- dmitryivanovite (Al2CaO4), temperature: 300: HSE06 relative weight of the four-phonon channel in the scattering of phonons that carry heat, from HSE06-based Boltzmann transport at 300 K 16.0 %, MFP below which phonons contribute 50% of κ_lat at 300 K (HSE06, BTE) 3.0 nm
- rhombohedral HgCaO2 in R-3m: r²SCAN magnetic moment per atom 0.00 μB/atom
- tetragonal AlMn6Si (112) surface in P4/mmm: r²SCAN work function 4.59 eV
- Ba3BiBO3 in P63/mmc, temperature: 900, bands: hse06, carriers: holes, doping: 19: r2SCAN's bands fitted to HSE06's (without spin-orbit coupling) E_g (HSE06) of the input bands 2.29 eV
- cubic HfSb in P2_13: the bands' velocities (r2SCAN, with PBEsol's spin-orbit correction) r2SCAN plasma energy including any spin-orbit correction 3.92 eV
- orthorhombic Ca3SiO in Pnma: r²SCAN formation energy per atom -1.64 eV per atom
- orthorhombic W2O5 in Cmmm: r2SCANh (remark: the magnetic order is undecided) magnetic moment per atom 0.00 μB/atom
- LiBa4Ag3 in Pmm2: r2SCAN+rVV10 ρ_calc 4.96 g/cm^3, formation energy with respect to competing phases 20 meV atom⁻¹, cohesive energy of the solid 2.67 eV per atom, DOS(E_F) 0.81 per eV per atom